We ran HSE on the mercury zinc fluoride Hg2ZnF8 [P-1] and found that its maximum absolute site-projected moment within Hg spheres is 0.34 Bohr magnetons and its maximum absolute site-projected moment within F spheres is 0.18 Bohr magnetons.
When Ba5AlIr2O11 [Pnma] is calculated with HSE, the maximum absolute site-projected moment within Ir spheres is 0.59 Bohr magnetons and the maximum absolute site-projected moment within O spheres is 0.15 Bohr magnetons.
When the calcium nickel tantalum oxide Ca2NiTa2O8 [C2/c] is calculated with HSE, the maximum absolute site-projected moment within Ni spheres is 1.74 Bohr magnetons.
When RbCrSbCl6 [C2] is calculated with HSE, the maximum absolute site-projected moment within Cr spheres is 3.45 Bohr magnetons.
We ran HSE on the lead vanadium chloride PbV2Cl6 [P-31m] and found that its maximum absolute site-projected moment within V spheres is 2.49 Bohr magnetons.
We ran HSE on TlUGeO5 [C2/c] and found that its maximum absolute site-projected moment within U spheres is 0.88 Bohr magnetons.
When the rubidium neptunium oxide Rb2NpO5 [P4/mmm] is calculated with HSE, the maximum absolute site-projected moment within O spheres is 0.32 Bohr magnetons.
We ran HSE on the sodium lithium cobalt bromide Na3Li3CoBr8 [R-3m] and found that its maximum absolute site-projected moment within Co spheres is 2.70 Bohr magnetons.
We ran HSE on Na2Cu2PoO6 [C2/m] and found that its maximum absolute site-projected moment within Cu spheres is 0.73 Bohr magnetons and its maximum absolute site-projected moment within O spheres is 0.11 Bohr magnetons.
When the cesium potassium tungsten fluoride CsKWF6 [P-31c] is calculated with HSE, the maximum absolute site-projected moment within W spheres is 0.96 Bohr magnetons.
We ran HSE on Sr2Pb2CuFeO6 [Pnc2] and found that its maximum absolute site-projected moment within Fe spheres is 3.92 Bohr magnetons.
We ran HSE on Li2RhCl6 [P21/c] and found that its maximum absolute site-projected moment within Rh spheres is 0.61 Bohr magnetons.
When usovite-type Ba2CaCoV2F14 is calculated with HSE, the maximum absolute site-projected moment within Co spheres is 2.63 Bohr magnetons and the maximum absolute site-projected moment within V spheres is 1.52 Bohr magnetons.
We ran HSE on NiP4O11 (nickel ultraphosphate) [P2_1/c] and found that its maximum absolute site-projected moment within Ni spheres is 1.77 Bohr magnetons.
When CeNiV2O8 [P-3m1] is calculated with HSE, the maximum absolute site-projected moment within Ni spheres is 1.72 Bohr magnetons.
When the chromium tantalum oxide Cr3Ta8O24 [Pmm2] is calculated with HSE, the maximum absolute site-projected moment within Cr spheres is 2.68 Bohr magnetons.